Computed values

Formula  Symmetry  Theory  Cell volume per atom [A^3/atom]
ScGe2SbSe5  P3m1, trigonal  DFT-LDA  23